Computed values

compound; case; method; remark; log10 of the Mo(110)/InGaZnO4 uptake rate ratio at 250 °C
pristine Mo(110) compared to a-InGaZnO4 with a surface OH density of 6.9 per nm²; initial uptake of MoO2Cl2 with no inhibitor, precursor pressure at the surface 10 Pa; transition-state theory on r²SCAN+rVV10 (no better than guessing on published processes); "this method missed its lab check on sticking probabilities; first steps on ideal surfaces, not a film's selectivity; one patch of a glass that a learned potential made; the slab has a lower form; this approach missed its lab check on selectivity; uptake on InGaZnO4 may be too high; uptake on Mo(110) may be too high"; 0.0